Q: What does r2SCAN+rVV10 give for the reaction 1/2 F2(g) → F(surface) on initially clean AlN(101̄0) after adsorption of 8.6 F atoms per nm² (in-plane supercell area: 0.93 nm2) (remark: not checked against measurements; a rebuilt layer, which a real surface needn't reach)?
A: The mean reaction energy (from 6.5 per nm² up to this coverage) is -3.42 eV.

Task: estimate the r2SCAN on HSE06 geometries result for La substituting for Hf in monoclinic HfO₂ (charge +2, spin 3/2, about C1 symmetry, nucleus: O with 1 O at 2.09 Å and 4 Hf at 2.20 to 2.45 Å, 8.04 Å from the atom with the most spin) (remark: a lower, rearranged state exists; in a test radical the isotropic part was over 25% off the all-electron value).
Answer: isotropic ¹⁷O hyperfine coupling a -31.0 MHz and axial ¹⁷O hyperfine coupling b (A∥ = a + 2b) -23.1 MHz

Q: What does DFT-PBEsol give for boron-doped TiO₂ in the rutile phase (3 B replacing Ti, 1 B interstitial, 12-f.u. cell) (stress-free P1 phase, most stable arrangement tested, ideal rutile frame with a ≤ b, single-domain state at fixed strain and 0 K) (remark: the same calculation in r2SCAN+rVV10 missed its lab check; the rutile cell is partly reconstructed; the rutile cell can't hold a distortion that may lower it; the cell is polar, so this may be a frozen ferroelectric's response; undoped rutile TiO2 comes out much too soft)?
A: The lowest principal static permittivity is 37.6, the middle principal static permittivity is 40.1 and the highest principal static permittivity is 61.3.

Task: estimate the rev-vdW-DF2 with HSE06 band edges result for Bi on Li's site in ferroelectric LiTaO3 [R3c] (with the pure elements as reservoirs) (remark: not checked against measurements).
Answer: formation energy with Fermi level in mid gap 2.93 eV and most stable charge with Fermi level in mid gap 2 e

Q: What does one-shot HSE06 on r2SCAN+rVV10 orbitals and geometries give for a substrate-free Hf₀.₅Zr₀.₅O₂ film with a thickness of 12 cation layers, cut parallel to the (011) plane of the polar Pca21 crystal (polar axis along c, alternating Hf and Zr planes, clean surfaces) (remark: not checked against measurements; includes the effect of the field from its faces' net charge; it may have no barrier to the lower form; only metastable)?
A: The excess energy per surface area (mean of both faces, relative to the crystal) is 1.852 J/m² and the energy relative to the bulk monoclinic (P21/c) phase is 427.2 meV per cation.

Task: estimate the optB88-vdW//rev-vdW-DF2 result for HCOOH(ads) on Rh(111) precovered with cyclopentadienyl (Cp) groups at 1.3 per nm² (periodic surface cell of 1.57 square nanometres) (remark: the same calculation in rev-vdW-DF2 missed its lab check on clean surfaces).
Answer: adsorption energy (negative if bound) -0.73 eV

Task: estimate the HSE06 on r2SCAN+rVV10 geometries result for N,H-codoped polar orthorhombic ZrO₂ (Pca2_1) with N on 1.56% and H on 1.56% of the anion sites (zero stress, Zr₃₂O₆₂NH supercell, homogeneous switching with the polar and spacer layers exchanging roles) (remark: not checked against measurements).
Answer: switching barrier 47.1 meV per formula unit

Task: estimate the rev-vdW-DF2 result for the reaction Mo(N(CH3)2)* → Mo(CH3NCH2)* + H* on Mo/Si-terminated tetragonal MoSi2(110) (remark: the barrier may be too low, as DFT didn't follow the whole path).
Answer: C-H distance in the transition state (breaking bond) 1.74 Å, magnitude of the transition state's imaginary frequency (rigid slab) 701 cm-1, net Bader charge on the adsorbate in the transition state 0.10 e and zero-point correction to the forward barrier -0.15 eV

Q: What does r2SCAN+rVV10 give for monoclinic (P21/c) Hf0.75Zr0.25O2 with Gd on 6.25% of the cation sites and compensating vacancies on 1.56% of the O sites (stress-free, one quasi-random Hf23Zr7Gd2O63 cell) (remark: not checked against measurements)?
A: The energy relative to the polar Pca21 phase is -28.0 meV per formula unit.

Q: What does hybrid DFT (HSE06) give for a pair made of Ge substituting for Ga and N substituting for O in monoclinic Ga₂O₃ (charge +1, spin 1/2, on the Ga site with 4 O at a mean 1.84 Å and the O site with 3 Ga at a mean 1.87 Å, about C1 symmetry, nucleus: Ge with 3 O at 1.76 to 1.77 Å and 1 N at 1.83 Å, part of the defect, 1.83 Å from the atom with the most spin)?
A: The quadrupole coupling eQVzz/h of ⁷³Ge is -21.3 MHz, the field-gradient asymmetry η is 0.29, the net spin on the atom (in its Voronoi cell) is -0.001 electrons, the net s spin on the atom (in its PAW sphere) is -0.006 electrons, the net p spin on the atom (in its PAW sphere) is -0.011 electrons and the net d spin on the atom (in its PAW sphere) is 0.008 electrons.

Q: What does r2SCAN molecular dynamics give for one impact of a neutral 25 eV Ar atom on amorphous SiO2 with 2.1 OSiMe3 and 2.1 OH per nm² (incident along the normal, aimed at a point 0.1 Å from the highest Si atom, on a line that passes 1.55 Å from H 1.8 Å above the top and 1.67 Å from H 1.9 Å above the top, slab at 0 K, depths below the host's highest atom, negative above it) (remark: the total energy wasn't well conserved; one trajectory, not a mean; a learned potential made the glass)?
A: The gain in potential energy (at 1.2 fs) is 0.00 eV, the gain in potential energy (at 7.1 fs) is 0.13 eV, the gain in potential energy (at 13 fs) is 0.95 eV, the gain in potential energy (at 19 fs) is 3.12 eV, the gain in potential energy (at 26.7 fs) is 8.96 eV and the gain in potential energy (at 31.1 fs) is 13.45 eV.

Q: What does HSE06 on r2SCAN geometries give for an O atom (bonded to 1 Ga and 2 Zn; 3.42 Å from the defect) at interstitial H (charge -1; as a hydroxyl; nearest metals Ga at 2.5 Å, Ga at 2.8 Å, Ga at 2.8 Å, Ga at 2.8 Å and Zn at 3.2 Å) in a-GaZnO (Ga:Zn = 5:1) (remark: such values missed their lab check; a learned potential made the glass; metals trap two of the electrons)?
A: The quadrupole coupling C_Q of ¹⁷O is 5.59 MHz.